{"formula": "NaCd4P3", "sg": "No. 166", "xc": "r2SCAN + spin-orbit coupling", "remark": "The undoped crystal's own electrons and holes change the coefficient by 10 μV/K or more up to 10¹⁸ per cm³ at 600 K and up to 10¹⁹ at 900 K, and the second set's often at heavier doping and lower temperature too. Those values, of which some even have their sign reversed, hang on the gap, and on giving electrons and holes the same relaxation time. r2SCAN usually makes a gap too narrow. HSE06 gives these bands a gap of 0.65 eV", "undoped Seebeck coefficient (300 K) [μV/K]": -482, "undoped Seebeck coefficient (600 K) [μV/K]": -241, "undoped Seebeck coefficient (900 K) [μV/K]": -179}
{"formula": "FeOCl-type titanium nitride iodide", "xc": "r2SCAN + spin-orbit coupling", "remark": "The undoped crystal's own electrons and holes change the coefficient by 10 μV/K or more up to 10¹⁹ per cm³ at 300 K, up to 10²⁰ at 600 K and up to 10²⁰ at 900 K, and the second set's often at heavier doping and lower temperature too. Those values, of which some even have their sign reversed, hang on the gap, and on giving electrons and holes the same relaxation time. r2SCAN usually makes a gap too narrow. HSE06 gives these bands a gap of 0.47 eV", "undoped Seebeck coefficient (c, 300 K) [μV/K]": 208, "undoped Seebeck coefficient (c, 600 K) [μV/K]": 222, "undoped Seebeck coefficient (c, 900 K) [μV/K]": 231}
{"formula": "C6H3CsN2O6", "sg": "No. 2", "xc": "r2SCAN + spin-orbit coupling", "remark": "The holes are so heavy that they may hop rather than move in bands, which the calculation assumes", "undoped Seebeck coefficient (900 K) [μV/K]": -262}
{"formula": "Ba2SnSbAs", "sg": "No. 11", "xc": "HSE06 + spin-orbit coupling", "undoped Seebeck coefficient (best conducting, 300 K) [μV/K]": -358, "undoped Seebeck coefficient (best conducting, 600 K) [μV/K]": -220, "undoped Seebeck coefficient (best conducting, 900 K) [μV/K]": -181, "undoped Seebeck coefficient (second, 300 K) [μV/K]": -209, "undoped Seebeck coefficient (second, 600 K) [μV/K]": -128, "undoped Seebeck coefficient (second, 900 K) [μV/K]": -94}
{"formula": "Hf2TiNi2Pd2As4", "sg": "Pm", "xc": "r2SCAN + spin-orbit coupling", "remark": "The undoped crystal's own electrons and holes change the coefficient by 10 μV/K or more up to 10²⁰ per cm³ at 300 K, up to 10²¹ at 600 K and up to 10²¹ at 900 K, and the second set's often at heavier doping and lower temperature too. Those values, of which some even have their sign reversed, hang on the overlap, and on giving electrons and holes the same relaxation time. r2SCAN can close a real gap. HSE06 gives these bands no gap", "undoped Seebeck coefficient (best conducting, 300 K) [μV/K]": 3, "undoped Seebeck coefficient (best conducting, 600 K) [μV/K]": 25, "undoped Seebeck coefficient (best conducting, 900 K) [μV/K]": 34, "undoped Seebeck coefficient (second, 300 K) [μV/K]": -10, "undoped Seebeck coefficient (second, 600 K) [μV/K]": -34, "undoped Seebeck coefficient (second, 900 K) [μV/K]": -41}
{"formula": "Hg2Ge2AsP3", "sg": "C2", "xc": "r2SCAN + spin-orbit coupling", "remark": "The undoped crystal's own electrons and holes change the coefficient by 10 μV/K or more up to 10¹⁸ per cm³ at 300 K, up to 10¹⁹ at 600 K and up to 10¹⁹ at 900 K, and the second set's often at heavier doping and lower temperature too. Those values, of which some even have their sign reversed, hang on the gap, and on giving electrons and holes the same relaxation time. r2SCAN usually makes a gap too narrow. HSE06 gives these bands a gap of 0.49 eV", "undoped Seebeck coefficient (best conducting, 300 K) [μV/K]": -85, "undoped Seebeck coefficient (best conducting, 600 K) [μV/K]": -71, "undoped Seebeck coefficient (best conducting, 900 K) [μV/K]": -59, "undoped Seebeck coefficient (second, 300 K) [μV/K]": -146, "undoped Seebeck coefficient (second, 600 K) [μV/K]": -84, "undoped Seebeck coefficient (second, 900 K) [μV/K]": -67}
{"formula": "marcasite-type osmium ditelluride", "xc": "r2SCAN + spin-orbit coupling", "remark": "The undoped crystal's own electrons and holes change the coefficient by 10 μV/K or more up to 10¹⁹ per cm³ at 900 K, and the second set's often at heavier doping and lower temperature too. Those values hang on the gap, and on giving electrons and holes the same relaxation time. r2SCAN usually makes a gap too narrow. HSE06 gives these bands a gap of 1.07 eV", "undoped Seebeck coefficient (600 K) [μV/K]": -98, "undoped Seebeck coefficient (900 K) [μV/K]": -93}
{"formula": "Zr2TiSe6", "sg": "No. 12", "xc": "r2SCAN + spin-orbit coupling", "remark": "The undoped crystal's own electrons and holes change the coefficient by 10 μV/K or more up to 10¹⁹ per cm³ at 300 K, up to 10²⁰ at 600 K and up to 10²⁰ at 900 K, and the second set's often at heavier doping and lower temperature too. Those values hang on the gap, and on giving electrons and holes the same relaxation time. r2SCAN usually makes a gap too narrow. HSE06 gives these bands a gap of 0.47 eV", "undoped Seebeck coefficient (300 K) [μV/K]": 74, "undoped Seebeck coefficient (600 K) [μV/K]": 51, "undoped Seebeck coefficient (900 K) [μV/K]": 48}